Simulation summary

## bare monoclinic WO3(001) substrate, ordered monolayer of the phosphonic acid C10H6F17O3P (R-PO(OH)2 → RPO3H* + H*, R = 1H,1H,2H,2H-perfluorodecyl, H* on a surface anion), 2-molecule cell, 3.69 molecules/nm²
rev-vdW-DF2 results
remark: protons moved, so the layer isn't quite the equation's product
number of gauche bonds in the tails: 0 per cell
mean number of bonds to the surface: 1 per molecule
mean bond length from the molecule's O to the surface's W: 2.17 Å

## Si(111) surface whose outermost atoms are each bonded to one terminal H, ordered monolayer of the alkyne C6H10 (Si-H* + R-C≡CH → Si-CH=CHR*, R = butyl), 2-molecule cell, 3.13 molecules/nm²
rev-vdW-DF2 results
number of gauche bonds in the tails: 0 per cell
mean number of bonds to the surface: 1 per molecule
mean bond length from the molecule's C to the surface's Si: 1.88 Å